Computed values

Q: What does PBE give for Mg2PCl in R3m (+2.4% biaxial strain in the (0001) plane) (remark: without LO-TO splitting)?
A: The highest Γ-point phonon frequency is 385 1/cm.

Task: estimate the HSE06@PBE result for Bi5SbSe4Te5 in Cm (+2.4% biaxial strain in the (001) plane, other dimensions held).
Answer: calculated band gap 0.3 eV

Q: What does PBE give for AlGa5N6 in P31m?
A: The formation energy from the elements is -0.6 eV atom⁻¹.

Task: estimate the PBEsol result for NiIn2SnO6 in P-6m2 (+1.2% biaxial strain in the (0001) plane).
Answer: average volume per atom 12 Å3/atom

Q: What does PBEsol give for HfNb3Si4 in Pmmn?
A: The lattice parameter a is 3.591 Å, the lattice parameter b is 7.520 Å, the unit cell dimension c is 9.438 Å, the calculated density is 7.421 g/cc and the ⟨dNN⟩ is 2.597 Å.

Task: estimate the PET-MAD-S 1.6 (machine-learned potential) result for TaV3Si3Ge in Pm (remark: doubtful: it relaxed to a cell whose proportions differ from the given one's by over 8%).
Answer: isotropic shear modulus μ (Hill approximation) 80.90 GPa, E_Hill 208.4 GPa, ν_VRH 0.288, longitudinal wave speed cL in a polycrystal 6.083 km s⁻¹, transverse wave speed cT in a polycrystalline solid 3.321 km s⁻¹ and Debye characteristic temperature from elastic data 458.8 K

Task: estimate the PBEsol result for Hf3MoN2 in Imm2.
Answer: electronic DOS in a window of about ±0.2 eV centered on the Fermi energy 0.513 states/eV per atom

Task: estimate the SevenNet-0 (machine-learned potential) result for Ni3ZnSi in Pm-3m.
Answer: lowest optical-branch frequency at the BZ center (negative for an imaginary mode) -171.7 1/cm

Task: estimate the GFN1-xTB (tight binding) result for SnSi4Ge5 in I-4m2 (remark: without LO-TO splitting).
Answer: highest Γ-point phonon frequency 345 1/cm

Task: estimate the LAK result for KMgSb in P4/nmm.
Answer: calculated lowest direct bandgap 1.689 eV

Q: What does PET-OMat-S (machine-learned potential) give for Co3Ni3Cd2C2 in P4mm (+1% biaxial strain in the (110) plane)?
A: The strain energy is 2.043 meV/atom and the mean in-plane normal stress in the tension-positive convention is 2.853 GPa.

Task: estimate the PBE result for InGaAsSb in Pmm2 (+1.2% uniaxial strain along [100]).
Answer: lattice parameter a 4.413 Å, lattice parameter b 4.395 Å, unit cell dimension c 6.193 Å, calculated density 5.271 g/cc, ⟨dNN⟩ 2.634 Å and shortest Sb–neighbor distance in the first coordination shell 2.680 Å

Task: estimate the PBE result for CuSnO2 in Imma (remark: not the ground state).
Answer: net magnetization 0.2 μB per atom

Q: What does PET-OMat-S (machine-learned potential) give for Ge3Si3N8 in Pm (+1% biaxial strain in the (010) plane)?
A: The strain energy is 3.182 meV/atom and the mean in-plane normal stress in the tension-positive convention is 4.384 GPa.

In the lab, HAlO2 (Pnma) shows a formation enthalpy of -2000 kJ/mol for Al2O3(H2O) (diaspore, 298 K).
Q: What does PBE+D3(BJ) give for alpha-HAlO2?
A: The formation energy from the elements is -2.4 eV atom⁻¹.

Task: estimate the r2SCAN result for BiRuO3 in R3c (+3% biaxial strain in the (0001) plane, other dimensions held).
Answer: electronic DOS in a window of about ±0.2 eV centered on the Fermi energy 0.667 states/eV per atom, strain energy 30.70 meV/atom and mean in-plane normal stress in the tension-positive convention 12.89 GPa